{"compound": "chlorine as an impurity at the asymmetrical 52.2° (3 -4 0)//(2 -11 10) boundary (Σ = 75) in RuAl with the CsCl structure", "system": "energetically lowest configuration sampled, 3.0 solute atoms per square nanometre", "method": "r2SCAN", "remark": "not checked against measurements; the solute changed the boundary's structure; a lower structure may exist", "mean segregation energy E_seg per solute atom referenced to the lowest-energy site in bulk RuAl (negative = favorable) [eV]": -4.64}